First-principles data

| crystal | system | theory | remark | ΔE_seg relative to the lowest-energy bulk site in CoSi2 (negative values favor segregation) [eV] |
|---|---|---|---|---|
| fluorite CoSi2 Σ17 (1 -5 5)/(-7 -1 1) asymmetric 61.9° grain boundary doped with interstitial carbon | site no. 1 of 107 in order of increasing energy from a machine-learning potential, 0.99 solutes per nm² | DFT-PBEsol | not checked against measurements; may depend on the cell's size | -0.56 |